Simulation summary

As measured, Mo (Im-3m) has a density of 10.22 g/cm³ (at STP). GGA-PBEsol gives face-centered cubic Mo a density of 10.25 g/cm³, a mean distance to the nearest neighbour of 2.802 Å, a lattice constant a of 3.962 Å and a mean distance from the Mo site to its 12 nearest neighbours of 2.802 Å. In the lab, V2S5 (phase not stated) shows a density of 3 g/cm³ (specific gravity). r²SCAN+D3(BJ) gives orthorhombic V2S5 (Pmmn, no. 59) a density of 2.537 g/cm³, a mean distance to the nearest neighbour of 2.126 Å, a lattice constant a of 4.262 Å, a lattice constant b of 13.82 Å, a lattice constant c of 5.827 Å and a mean distance from the S site to its first shell of neighbours of 2.259 Å. r²SCAN gives AgAuIn4 (Amm2) a density of 9.153 g/cm³, a mean distance to the nearest neighbour of 2.868 Å, a lattice constant a of 13.11 Å, a lattice constant b of 6.956 Å and a lattice constant c of 12.16 Å. GGA-PBEsol gives Ca2LaPt2PdGa3 (Amm2) a density of 8.565 g/cm³, a mean distance to the nearest neighbour of 2.765 Å, a lattice constant a of 4.112 Å, a lattice constant b of 12.36 Å and a lattice constant c of 7.054 Å.